First-principles data

With r²SCAN+D3(BJ), we obtain for substitutional fluorine on the oxygen site (site 2 of 4) in monoclinic ZrVO4 (space group C2/m) (with 12.5% fluorine) a net spin magnetisation per cell of 3 μ_B and a maximum spin magnetic moment on a single atom of 1.597 μ_B.

With r2SCAN, we obtain for substitutional palladium on the iridium site (site 4 of 4) in triclinic VIr8Ni2 (space group P-1) (1 out of 24) a substitution energy of 0.47 eV.

Calculations on F substituting for O in SrRuTeO6 (space group P312) (1 in 18) with AM05 yield a net spin magnetisation per cell of 5 μ_B and a maximum spin magnetic moment on a single atom of 1.230 μ_B.

Calculations on substitutional antimony on the arsenic site (site 1 of 2) in tetragonal In2Al3PAs4 (space group I-4m2) (1 out of 12) with GW (G0W0 from r²SCAN) yield a theoretical widest band gap in the vicinity of the Fermi level of 1.674 eV and a theoretical HOMO-LUMO energy gap ΔE_HL of 1.674 eV.

Calculations on triclinic V3MnRe2Co3Pt3 (space group P-1) with r2SCAN (remark: doubtful) yield a density of electronic states g(E) within roughly 0.4 eV on either side of the Fermi level of 0.750 states/eV per atom, a spin polarization near E_F of -18.56 %, a Hill-averaged shear modulus G_H of 123.3 GPa, a VRH Young's modulus of 309.1 GPa, a maximum spin magnetic moment on a single atom of 3.579 μ_B and an energy of mixing ΔE_mix (reference states: VMnCoPt and VReCoPt, both in space group Pmmm) of -3.774 meV per atom.

With r2SCAN, we obtain for a trigonal BaCa2P2(10-11) slab (space group P-3m1) (t_film = 7.2 Å) an ionisation energy of 3.44 eV.

Calculations on tetragonal NbW2CrN2 (space group P4mm) with HSE06 yield a maximum spin magnetic moment on a single atom of 2.333 μ_B.

Calculations on substitutional lead on the magnesium site (next to 8 Pt and 4 Zn) in monoclinic ordered Mg0.75Zn0.25Pt (space group C2/m) (1 out of 12) with HSE06 yield a substitution energy of 2.07 eV.

With vdW-DF2, we obtain for the (110) surface of Hf5NbRh4 (space group P4/mmm) (9.3 Å film) (remark: doubtful: it includes the strain energy of another functional's geometry) a surface energy γ of 1.45 J/m2.

Calculations on a tetragonal MoPt2Cu(1 1 0) slab (space group P4/mmm) (t_film = 3.9 Å) with r²SCAN+SOC yield a theoretical energy gap of 0.00 eV.

Calculations on a monoclinic Al2PN(0 1 0) slab (space group Cm) (t_film = 5.2 Å) with r2SCAN yield a surface energy γ of 1.30 J/m2.

With revTPSS, we obtain for Cr substituting for Al in NiAs-type AlAs (space group P63/mmc) (1 in 18) a density of electronic states g(E) within roughly 0.4 eV on either side of the Fermi level of 0.201 states/eV per atom, a spin polarization near E_F of 8.66 %, a net spin magnetisation per cell of 2.866 μ_B and a maximum spin magnetic moment on a single atom of 2.927 μ_B.

With r2SCAN, we obtain for Sb substituting for Sn (next to 5 S and 1 Te) in Sn4S6SeTe (space group Cm) (1 in 8) a lattice parameter along the a axis of 12.88 Å, a b of 7.687 Å, a c-axis length of 7.507 Å, an avg. dopant–NN distance (6 neighbors) of 2.707 Å and a volume change per atom of 0.322 %.

With r2SCAN, we obtain for tetragonal Au5SiSb (space group P4/mmm) (remark: doubtful) a density of electronic states g(E) within roughly 0.4 eV on either side of the Fermi level of 0.265 states/eV per atom.

With mBEEF, we obtain for the (11-20) surface of KTlO2 (space group R-3m) (3.4 Å film) an ionisation energy of 4.81 eV.

Calculations on a two-dimensional structure of monoclinic Ga2Se3 (space group C2/m) (layer count 1) with r²SCAN+D3(BJ) yield an orientationally averaged effective hole mass (harmonic average) of 0.384 m₀.

With r²SCAN+SOC, we obtain for a tetragonal Zr2Si(1 0 0) slab (space group I4/mmm) (t_film = 9.7 Å) a surface energy γ of 1.94 J/m2.

With PET-OMAD-S (machine-learned potential), we obtain for substitutional arsenic on the germanium site in orthorhombic La4GeTe3 (space group Cmmm) (1 out of 4) a substitution energy of -1.03 eV.

Calculations on a (001) slab of Ti4Nb2Mo (thickness ≈ 12 Å, indexed as {11-20} in the underlying hexagonal cell, Ta substituted for the outermost Nb) with v2-sregTM yield a theoretical energy gap of 0.00 eV.

Calculations on YCu4AlGa (space group I-4m2) with MS2 yield a density of electronic states g(E) within roughly 0.4 eV on either side of the Fermi level of 0.341 states/eV per atom.

Calculations on a monoclinic Li2NbO3(0 1 0) slab (space group C2/m) (t_film = 8.8 Å) with HSE12+SOC yield an ionisation energy of 4.97 eV.

With PBEsol, we obtain for substitutional mercury on the aluminum site in tetragonal MnAl (space group P4/mmm) (1 out of 16) a lattice parameter along the a axis of 2.733 Å, a c-axis length of 3.475 Å, an avg. dopant–NN distance (12 neighbors) of 2.694 Å and a volume change per atom of 1.850 %.

Calculations on a tetragonal MgNb2Ir3(1 1 0) slab (space group P4/mmm) (t_film = 8.3 Å) with mBEEF yield a theoretical energy gap of 0.00 eV.

With r²SCAN+rVV10, we obtain for the (101) surface of IrIn2 (space group I4/mcm) (6.4 Å film) a surface energy γ of 1.09 J/m2.

Calculations on a tetragonal Ca3Ga2O6(1 0 1) slab (space group I4/mmm) (t_film = 11.1 Å) with HSE06 yield a theoretical lowest direct band-gap energy E_dir of 3.891 eV.

Calculations on a neutral tin vacancy in tetragonal Al2SnTe (space group I-42d) (periodic cell with 32 atoms) with HSE06 yield a theoretical HOMO-LUMO energy gap ΔE_HL of 0.000 eV.

Calculations on neutral antisite palladium on the lanthanum sublattice in cubic LaPd7 (space group Fm-3m) (periodic cell with 32 atoms) with r²SCAN+SOC (remark: doubtful) yield a density of electronic states g(E) within roughly 0.4 eV on either side of the Fermi level of 1.220 states/eV per atom.

Calculations on RuCuZn2 (space group R-3m) with r2SCAN yield an average Fermi velocity of 4.904 10⁵ m/s.

With MACE-MPA-0 (machine-learned potential), we obtain for ZnV2O6 (space group Amm2) a Hill-averaged shear modulus G_H of 19.19 GPa, a VRH Young's modulus of 52.23 GPa, a Poisson's ratio from the Hill-averaged bulk and shear moduli of 0.361, a polycrystalline P-wave velocity of 5.357 km s⁻¹, a polycrystalline transverse sound velocity of 2.501 km s⁻¹ and a θ_D^el of 333.9 K.

With HLE17, we obtain for substitutional antimony on the selenium site in rhombohedral Te2Se (space group R3m) (1 out of 16) a theoretical widest band gap in the vicinity of the Fermi level of 0.525 eV and a theoretical HOMO-LUMO energy gap ΔE_HL of 0.000 eV.

With SevenNet-l3i5+D3(BJ) (machine-learned potential), we obtain for the neutral hydrogen interstitial in orthorhombic Cs2LiPO4 (space group Cmc2_1) (relative to the pure elements, supercell of 32 atoms) (remark: doubtful: the cell's symmetry or starting geometry may have kept it from a lower structure) a formation energy of 0.96 eV.

With r²SCAN+SOC, we obtain for a tetragonal LuAg4(1 0 0) slab (space group I4/m) (t_film = 9.9 Å) (remark: doubtful: it includes the strain energy of another functional's geometry) a surface energy γ of 1.37 J/m2.